DFT results

Nb2W2Mo in Fmm2, orthorhombic, (1 1 0) slab, 6.5 Å slab
functional: HISS
work function φ: 3.97 eV

Cr3Co, (001) film, about 8 Å thick ({110} on the underlying cubic axes), with Ni for the outermost Co
functional: r2SCAN
remark: doubtful
density of states N(E) averaged over approximately EF ± 0.2 eV: 0.895 states/eV per atom
spin polarisation near the Fermi level: 29.11 %
largest single-site spin moment (m_max): 2.893 Bohr magnetons

SnTeS4 in Pmn21, sheet, 1 layer
functional: r2SCAN+D3(BJ)
cleavage energy Ecl: 0.29 J/m^2

Cr6AlP in Pm-3, cubic, point defect Fe_{Cr}, 1 in every 24 substituted
functional: LDA
remark: doubtful: it includes the strain energy of another functional's geometry
ΔE_sub: 0.44 eV

LuPo in Fm-3m, cubic, (1 1 0) slab, 13.0 Å slab
functional: HSE06
remark: doubtful: it includes the strain energy of another functional's geometry
surface energy per unit area: 0.44 J/m^2

K5H4F in Immm, orthorhombic, (1 0 0) slab, 7.8 Å slab
functional: r2SCAN
valence band maximum below the vacuum level: 3.61 eV

CaRh2GaSi in P4/nmm, tetragonal, point defect Tl_{Ga}, 1 in every 6 substituted
functional: HSE06
remark: doubtful: it includes the strain energy of another functional's geometry
ΔE_sub: 1.44 eV

Hf10Ga6C in P-31m, trigonal, (10-11) slab, 8.7 Å slab
functional: HISS
remark: doubtful: it includes the strain energy of another functional's geometry
surface energy per unit area: 2.17 J/m^2